Computed values

| Compound | Space group | System | Functional | Remark | Result |
|---|---|---|---|---|---|
| single Au adatom on clean RuAl(110) | - | unreacted with the surface | RPBE | the same calculation in r2SCAN+rVV10 missed its lab check | binding energy against the free atom (positive if bound) 2.68 eV |
| a-InGaZnO4 terminated by OH at an areal density of 6.9 nm⁻² | - | gain peak (mostly the O-H stretch of OH bonded to Ga and Hf) in the infrared difference spectrum (after less before, reacting groups only, field normal to the surface, 20 cm-1 line width) of the step O-H* + HfCl4 → O-HfCl3* + HCl, 1.2 nm² cell | r²SCAN+rVV10 | such values missed their lab check in r2SCAN+rVV10; one small patch, and a learned potential made the glass; the product may have lower forms | harmonic wavenumber 3752 cm-1 |
| amorphous SiO2 with 4.1 OH per nm² | - | band of the rock of CH2 bonded to C and N (mixed with the rock of CH3 bonded to C; 2 modes per cell) at the reacting site after the step O-H* + SiMe3(NEt2) → O-SiMe2(NEt2)* + CH4, 1.5 nm² cell | rev-vdW-DF2 | not checked against measurements; one small patch, and a learned potential made the glass; the product may have lower forms | infrared intensity (per cell, field normal to the surface) 2.9 km/mol |
| clean m-ZrO2(-111) | - | Cl atom (bonded to Ti, and to Zr of the surface; one of 3 alike) of intact adsorbed TiCl4, coverage 0.75 per nm² | r²SCAN on r²SCAN+rVV10 geometries | - | Bader charge of Cl (ground state) -0.62 e; Bader charge of Cl (with the core hole, counting its charge) 0.04 e; adsorbate's gain of Bader electrons with the core hole (which overstates the charge transfer) 0.20; range of the initial-state Cl 2p3/2 shifts over the like atoms (highest less lowest) 0.26 eV |
| chlorinated monoclinic HfO2(-111), with 9.2 Cl per nm² | - | reaction Hf* + 4 Cl* + 2 H2O(g) → Hf vacancy + HfCl2(OH)2(g) + 2 HCl(g) at a top Hf atom (originally bonded to 4 O and 3 Cl), 1.31 nm² cell | HSE06-D3(BJ)//r²SCAN+rVV10 | r2SCAN+rVV10 missed its lab check on which materials etch; includes the strain of a crowded layer; may include a rearrangement of the surface | overall reaction energy per atom removed 2.50 eV |
| alpha-AlF3 (01-12) slab with one surplus AlF3 formula unit on the surface | - | ligand transfer F* + B(CH3)3 → CH3* + BF(CH3)2, which hands CH3 to the added Al atom (originally bonded to 5 F), 1.92 nm² cell | r²SCAN+rVV10 | this method missed its lab check on barriers; a higher saddle may lie on the way; the saddle covers only a later part of the step; the saddle covers only part of the step | reverse barrier (from the adsorbed products) 0.72 eV |
| clean GaSb (110) facet | - | reaction SbH3(g) → SbH2* + H* (dissociative adsorption; SbH2 goes to the Ga atom and H to the Sb atom) at two bonded surface atoms (bare Ga and bare Sb), 1.58 nm² cell | ωB97M-V//r²SCAN+rVV10 | r2SCAN+rVV10 missed its lab check on barriers | activation barrier (from the adsorbed state) 1.13 eV; transition-state energy (relative to the separated reactants) 0.45 eV; reverse barrier 0.89 eV |
| 4H-SiC | P63mc | Sc on Si's site next to Ti on Si's site, 4H polytype, charge -1, on the Si site with 4 C at 1.88 to 1.89 Å, atom: Sc with 4 C at 2.10 to 2.14 Å, part of the defect | HSE06 ΔSCF on r²SCAN geometries | such values missed their lab check, which had only other elements | core-level Sc 2p binding-energy shift (relative to Sc on Si's site at charge -1) 0.07 eV |
| amorphous indium gallium oxide with an atomic In:Ga ratio of 1:5 | - | O atom (bonded to 3 Ga; to 1 In and 3 Ga without the defect; 3.31 Å from the defect) at an O vacancy (charge +2; the missing O was bonded to 3 Ga; nearest metals Ga at 1.6 Å, Ga at 2.0 Å, Ga at 2.1 Å, In at 2.9 Å and Ga at 3.6 Å) | HSE06 on r²SCAN geometries | such values missed their lab check; a learned potential made the glass | quadrupole coupling C_Q of ¹⁷O 5.37 MHz |
| amorphous Ga-Zn oxide (Ga:Zn = 5:1) | - | Ga atom (with a share of the trapped electrons; neighbours O at 1.90, 1.91 and 1.97 Å; nearest metal Zn at 2.46 Å; 2.39 Å from the defect) at interstitial H (charge -1; as a hydroxyl; nearest metals Ga at 2.4 Å, Ga at 2.5 Å, Zn at 2.8 Å, Ga at 2.9 Å and Ga at 3.0 Å) | HSE06 ΔSCF on r²SCAN geometries | not checked against measurements; a learned potential made the glass; metals trap two of the electrons; includes a lasting rearrangement of the glass; without the cell's charged background, about 0.2 eV higher per unit of positive charge | core-level Ga 2p binding-energy shift (relative to its element's mean in the defect-free film) -0.82 eV |
| amorphous gallium zinc oxide with an atomic Ga:Zn ratio of 1:5 | - | O atom (bonded to 4 Zn; 3.34 Å from the defect) at an O vacancy holding one H (charge -1; as H on metal; the missing O was bonded to 1 Ga and 3 Zn; nearest metals Ga at 1.6 Å, Zn at 1.7 Å, Zn at 2.1 Å, Zn at 2.2 Å and Zn at 3.0 Å) | HSE06 on r²SCAN geometries | such values missed their lab check; a learned potential made the glass; it may ionize in a larger cell; metals trap two of the electrons, and in HSE06 such forms are almost never as stable as charge +1 | quadrupole coupling C_Q of ¹⁷O -1.30 MHz |
| ferroelectric strontium bismuth tantalate | - | C_O center, on the 8b site with 1 Ta neighbours at a mean 1.89 Å | HSE06 | an unsure finite-size correction; the host's gap is unsure | transition level above valence band (+6/-2) 3.12 eV; transition level below conduction band (+6/-2) 0.64 eV |
| reaction Al(CH3)* → Al* + CH3* on Al-terminated γ-TiAl(110) precovered with 15.3 Al per nm² | - | 1.37 nm² cell | r²SCAN+rVV10//rev-vdW-DF2 | the same calculation in rev-vdW-DF2 missed its lab check on clean surfaces' barriers; the slab's lower magnetic state isn't used | activation barrier from the adsorbed reactant 0.68 eV; reverse activation barrier from the separately adsorbed products 0.73 eV; energy of the transition state less that on the clean surface, both relative to the gas -0.67 eV |
| clean Si0.5Ge0.5(001) (2 × 1) | - | band of the Si-H stretch of SiH2 bonded to C and Si (2 modes per cell) at the reacting site after the step SiH3CH3(g) → SiH2CH3* + H* (at the two atoms of one dimer (bare Si and bare Si)), 2.5 nm² cell | r²SCAN+rVV10 | not checked against measurements; the product may have lower forms | infrared intensity (per cell, field normal to the surface) 19 km/mol |
| β-Si3N4(0001) (NH2: 6.0 nm⁻², NH: 6.0 nm⁻²) | - | band of the twist of NH2 bonded to Hf and Si (mixed with the N-N stretch of NH2 bonded to Hf and N; wag of NH2 bonded to Hf and N; the higher in wavenumber of 2 such; 2 modes per cell) at the reacting site after the step N-HfCl3* + N2H4 → N-HfCl2(NHNH2)* + HCl (earlier: HfCl4 binds at N-H and loses Cl as HCl), 1.5 nm² cell | PBEsol | not checked against measurements; the product may have lower forms; rough, from few k-points | infrared intensity (per cell, summed over both in-plane directions) 150 km/mol |
| the reaction TaI5(g) + (CH3)3CNH2(g) → TaN(s) + 1/4 CH3C(CH2)CH3(g) + CH2CCH2(g) + 5 HI(g) | - | - | r²SCAN+rVV10//rev-vdW-DF2 | this method missed its lab check, putting depositions too far uphill | electronic reaction energy 4.90 eV; reaction free energy with each gas at 1 bar (200 °C) 1.28 eV; reaction free energy with each gas at 1 bar (300 °C) 0.69 eV; reaction free energy with each gas at 1 bar (400 °C) 0.10 eV |
| gas-phase reaction ReF6 + HCOOH → Re(HCOO)F5 + HF | - | - | ωB97X-D3(BJ) | - | Re-F distance (reacting bond in the first reactant) 1.82 Å; Re-F Mayer bond order (reacting bond in the first reactant) 1.07; Hirshfeld charge on the Re in the first reactant 0.92 e; H-O distance (reacting bond in the second reactant) 0.97 Å; H-O Mayer bond order (reacting bond in the second reactant) 0.95 |
| bare Si(001)-2×1 | - | band of the antisymmetric Ge-H stretch of GeH2 bonded to two Ge (one mode per cell) at the reacting site after the step Ge2H6(g) → Ge2H5* + H* (at neighbouring atoms of two dimers in one row (bare Si and bare Ge)), 2.4 nm² cell | rev-vdW-DF2 | not checked against measurements; the product may have lower forms | infrared intensity (per cell, field normal to the surface) 3.0 km/mol |
| amorphous indium gallium oxide with an atomic In:Ga ratio of 1:2 | - | Ga atom (neighbours O at 1.79, 1.82 and 1.84 Å; H at 1.63 Å; nearest metal In at 3.06 Å; 1.63 Å from the defect) at interstitial H (charge -1; as H on metal; nearest metals Ga at 1.6 Å, In at 1.9 Å, Ga at 2.9 Å, Ga at 3.3 Å and In at 3.6 Å) | HSE06 ΔSCF on r²SCAN geometries | not checked against measurements; a learned potential made the glass; usually not the lowest form at this charge; without the cell's charged background, about 0.2 eV higher per unit of positive charge | core-level Ga 2p binding-energy shift (relative to its element's mean in the defect-free film) -0.57 eV |
| wurtzite GaN | P63mc | As on N's site next to interstitial H, charge 0, spin 1/2, about Cs symmetry, nucleus: As with 4 Ga at 2.27 to 2.30 Å, part of the defect, 3.21 Å from the atom with the most spin | HSE06 | this charge is never the stable one | net spin on the atom (in its Voronoi cell) 0.007 electrons; net p spin on the atom (in its PAW sphere) -0.002 electrons; net d spin on the atom (in its PAW sphere) 0.003 electrons |
| cubic Y2O3 | Ia-3 | Ga migration by the vacancy mechanism, path: the lowest for long-range travel, on Y's site, paired with a vacancy of Y, charge -3 | HSE06 | a rival form or path lies close; not checked against measurements | lowest principal value of the saddle's elastic dipole less the ground state's orientation average (positive if it expands the crystal) -3.5 eV; middle principal value of the saddle's elastic dipole less the ground state's orientation average (positive if it expands the crystal) 13.5 eV; highest principal value of the saddle's elastic dipole less the ground state's orientation average (positive if it expands the crystal) 16.4 eV |
| ZnTe (space group F-43m) doped with I to 1.1×10²¹ cm⁻³ (6.25% substitution of Te) | - | periodic array of neutral dopants, at the undoped r2SCAN+rVV10 lattice, no spin-orbit coupling | LAK on r²SCAN geometries | not checked against measurements | dopant scattering potential for electrons (rms matrix element times cell volume, between states 1.03 Å⁻¹ apart and 0.39 eV from the band edge) 29 eV Å³ |
| the reaction CF3C(O)CC(CF3)O* → CF2C(O)CC(CF3)O* + F* on Al/Cu-terminated θ-CuAl2(101) | - | - | rev-vdW-DF2 | - | C-F distance in the transition state (breaking bond) 1.61 Å; magnitude of the transition state's imaginary frequency (rigid slab) 228 cm-1; net Bader charge on the adsorbate in the transition state -3.49 e; zero-point correction to the forward barrier -0.05 eV |
| hydroxylated (0001) surface of α-Al2O3 at a bridging OH coverage of 15.3 nm⁻² | - | band of the bend of CH bonded to two C (the 6th highest in wavenumber of 9 such; one mode per cell) at the reacting site after the step O-H* + SiPh(OMe)3 → O-SiPh(OMe)2* + MeOH, 1.4 nm² cell | r²SCAN+rVV10 | such values missed their lab check in r2SCAN+rVV10; the product may have lower forms | harmonic wavenumber 934 cm-1; harmonic wavenumber with D in place of H 770 cm-1 |
| pristine (110) facet of Nb | - | ordered monolayer of the thiol C6H6S (R-SH → RS* + ½ H2, R = phenyl), 3.72 molecules per nm², 2 per cell | rev-vdW-DF2 | this kind of calculation missed its lab check; such changes were mostly too negative; a ring has leant over, and binds through its carbons | change in work function on coating -1.60 eV |
| Ni3Si | Pm-3m | Co migration by the interstitial mechanism | optB86b-vdW on r²SCAN geometries | not checked against measurements | migration barrier (within the (010) plane) 0.28 eV; migration barrier (in all three dimensions) 1.45 eV; solution energy at the highest saddle (against bulk Co) 3.92 eV |
| ZrC | Fm-3m | dissolved Ni, rich limits set by the pure elements or spontaneous vacancies, ignoring other compounds | optB86b-vdW on r²SCAN geometries | not checked against measurements | equilibrium activation energy of diffusion as an interstitial, from its most stable site (Zr-rich) 3.62 eV; equilibrium activation energy of diffusion as an interstitial, from its most stable site (C-rich) 2.43 eV |
| rock-salt MgO with 2 Ti for Mg and 2 Mg vacancies per 16 formula units | - | lowest arrangement found, stress-free, space group C2/m, pseudocubic axes a ≤ b ≤ c, single domain at 0 K and fixed strain | r²SCAN+rVV10 with PBEsol's Born charges and ε∞ | this method missed its lab check; r2SCAN+rVV10 misses the rise in permittivity seen in real (Be,Mg)O films | lowest principal static permittivity 10.6; middle principal static permittivity 15.5; highest principal static permittivity 19.0 |
| ZrN | Fm-3m | randomly placed Ta atoms on Zr sites, 12.0 per 100 lattice sites, or 24% of the Zr sites, atoms at rest, averaged over directions | LDA + Kubo-Greenwood on PBEsol geometries | spin-orbit coupling, which is left out, could raise it | residual resistivity 7.2 μΩ cm; residual resistivity per defect concentration 0.60 μΩ cm per % of sites |
| dissociation of adsorbed AlFI into AlI* and F* on Al-terminated Ni2Al3(10-11) | - | - | rev-vdW-DF2 | - | Al-F distance in the transition state (breaking bond) 2.67 Å; magnitude of the transition state's imaginary frequency (rigid slab) 61 cm-1; zero-point correction to the forward barrier -0.01 eV |
| (benzene)(1,3-cyclohexadiene)ruthenium adsorbed on bare β-Mo2N(001) | - | coverage 0.69 per nm², intact | r²SCAN+rVV10 | partly dissociated, with a bond stretched by over 18%; the surface is metastable, as it has a lower form | deformation energy of the surface 1.19 eV; deformation energy of the adsorbate 6.72 eV; interaction energy of the deformed adsorbate and surface -11.49 eV |
| amorphous gallium zinc oxide with an atomic Ga:Zn ratio of 1:2 | - | O atom (bonded to 1 Ga and 3 Zn; to 1 Ga and 2 Zn without the defect; 3.58 Å from the defect) at interstitial H (charge -1; as a hydroxyl; nearest metals Ga at 2.4 Å, Zn at 2.5 Å, Zn at 2.5 Å, Zn at 2.7 Å and Zn at 2.7 Å) | r2SCAN | not checked against measurements; a learned potential made the glass; metals trap two of the electrons, and in HSE06 such forms are almost never as stable as charge +1; includes a lasting rearrangement of the glass; without the cell's charged background, about 0.2 eV higher per unit of positive charge; with the core hole its sign may differ | initial-state O 1s binding-energy shift (relative to its element's mean in the defect-free film) 0.22 eV; initial-state O 1s binding-energy shift (relative to the same atom without the defect) -0.07 eV |